Simulation summary

Task: estimate the DFT (r2SCAN) result for As substituting for O (next to 2 Mo and 1 Zn) in Zn2Mo3O8 [P63mc] (1 in 16).
Answer: mean dopant–neighbour distance over the 3 closest atoms 2.412 Å

Task: estimate the DFT (r2SCAN) result for Bi substituting for Ti in Ti2GeN [P63/mmc] (25% Bi).
Answer: mean dopant–neighbour distance over the 3 closest atoms 3.015 Å and lattice volume change on a per-atom basis 25.16 %

Q: What does DFT (r2SCAN) give for H substituting for O in stishovite (SiO2) [P42/mnm] (25% H) (remark: doubtful: the result may have an error that comes from the set-up or the analysis)?
A: The mean dopant–neighbour distance over the 3 closest atoms is 1.851 Å.

Task: estimate the DFT (r2SCAN) result for Ga substituting for B in RuB2 [Pmmn] (25% Ga) (remark: doubtful).
Answer: mean dopant–neighbour distance over the 3 closest atoms 2.264 Å

Task: estimate the r2SCAN+D3(BJ) result for a copper substitutional on selenium (site 1 of 2) in beta-SeO2 (1 in 16).
Answer: mean dopant–neighbour distance over the 3 closest atoms 1.921 Å and lattice volume change on a per-atom basis -0.031 %

Q: What does DFT-PBEsol give for a beryllium substitutional on sulfur in orthorhombic InS (1 in 16)?
A: The mean dopant–neighbour distance over the 3 closest atoms is 2.342 Å and the lattice volume change on a per-atom basis is 2.619 %.

Q: What does DFT (r2SCAN) give for Cl substituting for Te (3-fold site) in AsTe2 [C2/m] (1 in 24)?
A: The mean dopant–neighbour distance over the 3 closest atoms is 2.967 Å and the lattice volume change on a per-atom basis is 0.922 %.

Q: What does DFT (r2SCAN) give for an aluminum substitutional on chromium in β-Cr2N (1 in 18) (remark: doubtful)?
A: The mean dopant–neighbour distance over the 3 closest atoms is 1.977 Å.